Simulation summary

r²SCAN run on Ba4PbBi3O12 (P4/m) finished: volume per atom = 16.4 Å^3/atom
r²SCAN run on RbMgAs (P4/nmm) finished: volume per atom = 28.7 Å^3/atom